Calculated properties

DD-r2SCAN gives P on Si's site next to a vacancy of N in beta-Si3N4 in P63/m (on the N site with 3 Si neighbours at a mean 1.74 Å, net spin 1 μB at charge -1 and 0 μB at charge -2) (remark: one charge is never the lowest (negative U); such barriers missed their lab check, and real ones can be far lower) a classical electron capture barrier at charge -1 from the configuration coordinate diagram of 0.23 eV and a Marcus barrier for electron capture in charge state -1 of 0.07 eV.
r²SCAN gives an O atom (bonded to 2 In and 1 Zn; 3.51 Å from the defect) at interstitial H (charge +1; as a hydroxyl; nearest metals Zn at 2.5 Å, Ga at 2.5 Å, Zn at 2.5 Å, In at 2.7 Å and In at 2.7 Å) in amorphous 2:1:2 indium-gallium-zinc oxide (remark: not checked against measurements; a learned potential made the glass; includes a lasting rearrangement of the glass; without the cell's charged background, about 0.2 eV higher per unit of positive charge; with the core hole its sign may differ) an initial-state O 1s core-level binding energy shift relative to the O average in the defect-free film of 0.07 eV and a change in the atom's initial-state O 1s binding energy on introducing the defect of -0.21 eV.
optB88-vdW//rev-vdW-DF2 gives SiHCl3 adsorbed on Si-terminated C54-TiSi2(111) precovered with 3.9 (Cp) per nm² (in-plane cell area 1.82 nm²) (remark: the same calculation in rev-vdW-DF2 missed its lab check on clean surfaces; the layer has a lower arrangement that the search missed) an energy of adsorption (negative = exothermic) of -0.54 eV.
r2SCAN+rVV10//rev-vdW-DF2 predicts that CH3CH2CHC adsorbed on Rh(100) (remark: the same calculation in rev-vdW-DF2 missed its lab check) has an energy of formation from CH4(g) and H2(g) of 2.54 eV.
harmonic transition-state theory on RPBE//rev-vdW-DF2 predicts that NH_ads → H_ads + N_ads on RuAl(110), Al/Ru-terminated has a log10 of the forward rate constant in s⁻¹ at 200 °C of 1.7, a log10 of the forward rate constant in s⁻¹ at 300 °C of 3.8, a log10 of the forward rate constant in s⁻¹ at 400 °C of 5.2 and a log10 of the backward rate constant in site⁻¹ s⁻¹ at 300 °C and unit coverages of 1.1.
ωB97M-V//ωB97X-D3(BJ) predicts that the gas-phase dissociative ionization e⁻ + SbCl2(NEtMe) → SbCl(NEtMe) + Cl⁺ + 2 e⁻ (remark: not checked against measurements) has a thermochemical threshold at 0 K of 16.48 eV.
r²SCAN predicts that Ti on Zn's site in zinc-blende ZnS in F-43m (net spin 1 μB at charge +1 and 2 μB at charge 0) (remark: such barriers missed their lab check, and real ones can be far lower) has a classical electron capture barrier at charge +1 from the configuration coordinate diagram of 0.62 eV, a Marcus barrier for electron capture in charge state +1 of 0.58 eV, a classical barrier for hole capture at charge state 0 (configuration-coordinate diagram) of 1.14 eV and a nonradiative hole capture barrier in the Marcus approximation, charge state 0 before capture of 1.05 eV.
TASK predicts that oxygen interstitial close to the amorphous ZrO2/amorphous Al2O3 interface (a-ZrO2 side, 2.7 Å from interface 1, nearest neighbors 1 Al and 1 O (q = +2), 3 Al (q = -2)) (remark: one site in one model; a metastable level in HSE06; the glass itself may hold the carrier; includes a wider rearrangement of the stack; not converged with the cell's size; its depth differs with its charge; the same calculation in HSE06 missed its lab check) has a thermodynamic transition level ε(-1/-2) relative to the valence band maximum of amorphous ZrO2 of 0.87 eV.
HSE06 gives a Si dangling bond (backed by three O) with Sb in place of the Si near the interface of SiO2 on Si(110) (4.3 angstroms inside the SiO2 (amorphous) from interface 2) (remark: one site in one model; shallow levels aren't counted) a stable charge q for E_V ≤ E_F ≤ E_C of Si of 0.00 e.
HSE06-D3//r2SCAN+rVV10 predicts that N2H4 adsorbed on bare bixbyite Y2O3(111) (coverage 0.52 per nm², intact) has an adsorption energy, defined as E(adsorbate/surface) − E(surface) − E(free adsorbate) of -1.49 eV.
rev-vdW-DF2 predicts that H2O adsorbed on Ir(111) precovered with 3.1 acac per nm² (1.61 nm² cell, acac: acetylacetonate) (remark: the layer rearranges into a lower form than its reference; the layer has a lower arrangement that the search missed; the search may have missed a lower arrangement of the layer) has a net adsorbate charge (Bader partitioning of the electron density) of 0.11 e, a ΔWF on adsorption of -0.11 eV and a maximum harmonic vibrational wavenumber of the adsorbate of 3322 cm-1.
RPBE on r2SCAN geometries predicts that Sn substituting for Nb (Sn_Nb) in tetragonal Al3Nb in I4/mmm (remark: not checked against measurements) has a Sn impurity formation energy, referenced to bulk Sn and bulk Nb of 4.40 eV.
r²SCAN predicts that He at an interstitial site (He_i) in anatase (O2Ti) (most stable configuration on the diffusion path) (remark: not checked against measurements) has a defect relaxation volume for q = 0 of 2.5 Å3.
HSE06 on r2SCAN geometries predicts that an O atom (bonded to 4 In at 2.12 to 2.21 Å) in amorphous indium-zinc oxide (2:1 In:Zn) (sample 3, generated by quenching, no defect introduced) (remark: such values missed their lab check; a learned potential made the glass) has a C_Q(¹⁷O) of 1.84 MHz.
HSE06 predicts that a water impurity in amorphous Ga2O3 (one extra H2O, in molecular form or as two OH groups) (electron chemical potential at the conduction band bottom, against H2O vapour) (remark: a learned potential made the glass; not checked against measurements, and a related check on crystals missed; without dispersion) has a formation-energy standard deviation over sites beside voids, charge 0, dissociated as 2 OH of 0.52 eV and a formation-energy standard deviation over sites beside voids, charge 0, non-dissociated molecule of 0.43 eV.
r2SCAN+rVV10 predicts that one adsorbed Sn atom on an Os(0001) substrate (remark: this method missed its lab check on barriers) has a hopping barrier along the easiest diffusion direction of 0.141 eV.